Formula & Symmetry & Case & Functional & Remark & Result \\
\hline
Zr$_{4}$CN & Cmmm, No. 65 & +1% (010) biaxial strain & TM & - & density of states within about 0.2 eV of the Fermi level 0.595 states/eV per atom; mean in-plane stress, positive in tension 3.557 GPa \\
Ir$_{2}$ZnSi & P4/mmm, No. 123 & - & rev-vdW-DF2 & - & density of states within about 0.2 eV of the Fermi level 0.357 states/eV per atom \\
RuNiSi$_{2}$ & P4mm, No. 99 & - & HSEsol & - & density of states within about 0.2 eV of the Fermi level 0.210 states/eV per atom; mean Fermi velocity 4.028 10⁵ m/s \\
Pd$_{3}$TeS$_{2}$Se$_{3}$ & P3m1, No. 156 & - & rVV10 & - & density of states within about 0.2 eV of the Fermi level 0.489 states/eV per atom; shear modulus (Hill average) 23.24 GPa; Young's modulus (Hill average) 61.98 GPa; elastic constant C11 125.4 GPa; elastic constant C12 52.65 GPa; elastic constant C13 43.10 GPa \\
VRuPtPd & Pmmm, No. 47 & constrained to the TaRuPtPd lattice & HSE06 & - & density of states within about 0.2 eV of the Fermi level 0.686 states/eV per atom; mean Fermi velocity 3.920 10⁵ m/s \\
PtPd$_{5}$ & P$\bar{6}$m2, No. 187 & - & LDA (VWN) & - & density of states within about 0.2 eV of the Fermi level 2.280 states/eV per atom \\
Ti$_{3}$Rh$_{2}$Ag & P4/mmm, No. 123 & - & PBEsol & doubtful & density of states within about 0.2 eV of the Fermi level 1.252 states/eV per atom \\
Fe$_{3}$Ni & P6$_{3}$/mmc, No. 194 & - & r2SCAN & not the ground state & density of states within about 0.2 eV of the Fermi level 0.731 states/eV per atom; spin polarisation near the Fermi level -65.76 %; largest spin moment on one atom 2.983 μB \\